Formula & Space group & Method & Cell parameter a [Å] & Unit-cell parameter b [Å] & Cell parameter along the c axis [Å] \\
\hline
orthorhombic SrHfO₃ & Cmcm, #63 & DFT (r2SCAN) & 8.114 & 8.214 & 8.155 \\